Computed values

crystal, space group, system, method, result
MnRuCoSn, No. 216, "neutral Co_Ru, supercell of 32 atoms", PBEsol+DMFT, largest long-lived d-shell local moment in the paramagnetic state 3.597 μ_B; largest equal-time local magnetic moment of any d shell 3.747 μ_B
Cd3Hg3S4Se2, No. 1, -, PBEsol+D3, calculated E_gap 0.0 eV
Ti4Co7Ge6, No. 229, "Sc_Ti, 1 out of 8", PBEsol+DMFT, largest long-lived d-shell local moment in the paramagnetic state 0.136 μ_B; largest equal-time local magnetic moment of any d shell 1.610 μ_B
Sn2Pt2SSe7, No. 8, "2D slab, number of layers: 1", r2SCAN+rVV10, mean nearest-neighbour (NN) spacing 2.510 angstrom; z_max − z_min of the atomic positions 3.026 angstrom; lattice constant a 7.470 angstrom; length of lattice vector b 12.91 angstrom